Boltzmann equation in PET-OMat (on a structure that the potential relaxed and DFT didn't) run on hexagonal GaBaBO4 [P-6], temperature: 300 finished: cutoff MFP giving half of the total lattice thermal conductivity at 300 K by the BTE with a machine-learned force field = 18.1 nm
DFT-PBEsol run on Y3Ir3SiP2 [P-62m] finished: ρ(300 K) for 8 nm × 8 nm wire = 17.6 uOhm cm